First-principles data

ordered PbSe0.75S0.25 (Pm-3m) was studied in PET-OMAD-S (machine-learned potential), where its mixing energy relative to PbSe and PbS in the Fm-3m structure equals 8.087 meV per atom.